Computed values

A (11-20)-cut slab of rubidium beryllium phosphide Rb4BeP2 (approximately 9 Å thick, indexed in the ordered unit cell, with Cd on the outermost Be sites) was studied in r²SCAN, where its valence band maximum below the vacuum level equals 2.74 eV. the (010) terbium tantalate surface [C2/c, no. 15] (5.5 Å thick layer) was studied in GGA-PBEsol, where its valence band maximum below the vacuum level equals 5.42 eV. The (010) surface of Mg6SSe5 [C2/m] (5.7 Å film) was studied in r²SCAN, where its valence band maximum below the vacuum level equals 4.77 eV. Within TASK, the (010) surface of Ba2Se3 [P-1] (4.9 Å film) is found to have a valence band maximum below the vacuum level of 4.06 eV.